Calculated properties

ScZnSi (space group P6$_3$/mmc, #194) was studied in r²SCAN, where its reflectance at a wavelength of 450 nm equals 50 %, its reflectance at a wavelength of 550 nm equals 51 %, its reflectance at a wavelength of 633 nm equals 51 % and its reflectance at a wavelength of 650 nm equals 52 %.
Within r²SCAN, ThPb$_3$ (space group Pm-3m, #221) is found to have a color coordinate L* of 85, an a* coordinate in CIELAB color space of 3, a yellowness (b*) of -1 and a CIELAB chroma C* of 3.
Ba$_8$AgBi$_5$ (space group I-4, #82) was studied in r2SCAN+rVV10, where its average Ba Bader charge equals 1.23 e, its average Ag Bader charge equals -0.89 e and its average Bi Bader charge equals -1.79 e.
Co$_2$MnO$_6$ (space group P-1, #2) was studied in r2SCAN+SOC, where its anisotropy constant K equals 0.23 MJ/m³ and its E$_{MCA}$ equals 0.043 meV per magnetic atom.